Calculated properties

1. TiNiGe (No. 62), mobile electrons: r2SCAN + SOC (remark: The undoped crystal's own electrons and holes change the coefficient by 10 μV/K or more up to 10²⁰ per cm³ at 300 K, up to 10²¹ at 600 K and up to 10²¹ at 900 K, and the second set's often at heavier doping and lower temperature too. Those values hang on the overlap, and on giving electrons and holes the same relaxation time. HSE06 gives these bands no gap) maximum power factor divided by relaxation time at room temperature 6.9 ×10¹⁰ W/(m K² s), maximum power factor divided by relaxation time at 600 K 18 ×10¹⁰ W/(m K² s), maximum power factor divided by relaxation time at 900 K 16 ×10¹⁰ W/(m K² s)
2. α-diarsenic tritelluride, holes: r2SCAN + SOC (remark: The undoped crystal's own electrons and holes change the coefficient by 10 μV/K or more up to 10¹⁹ per cm³ at 600 K and up to 10²⁰ at 900 K, and the second set's often at heavier doping and lower temperature too. Those values, of which some even have their sign reversed, hang on the gap, and on giving electrons and holes the same relaxation time. r2SCAN usually makes a gap too narrow. HSE06 gives these bands a gap of 0.58 eV) highest power factor normalised by the relaxation time at room temperature with a Seebeck coefficient of magnitude no less than 100 microvolts per K 12 ×10¹⁰ W/(m K² s)
3. Ba2ZnN2 (I4/mmm), holes: r2SCAN + SOC (remark: The undoped crystal's own electrons and holes change the coefficient by 10 μV/K or more up to 10¹⁸ per cm³ at 600 K and up to 10¹⁹ at 900 K, and the second set's often at heavier doping and lower temperature too. Those values, of which some even have their sign reversed, hang on the gap, and on giving electrons and holes the same relaxation time. r2SCAN usually makes a gap too narrow. HSE06 gives these bands a gap of 1.21 eV) maximum power factor divided by relaxation time at room temperature 23 ×10¹⁰ W/(m K² s), maximum power factor divided by relaxation time at 600 K 65 ×10¹⁰ W/(m K² s), maximum power factor divided by relaxation time at 900 K 96 ×10¹⁰ W/(m K² s)
4. Sb(SeO3)F (No. 11), mobile electrons: r2SCAN + SOC maximum power factor divided by relaxation time at room temperature 23 ×10¹⁰ W/(m K² s), maximum power factor divided by relaxation time at 600 K 44 ×10¹⁰ W/(m K² s), maximum power factor divided by relaxation time at 900 K 56 ×10¹⁰ W/(m K² s)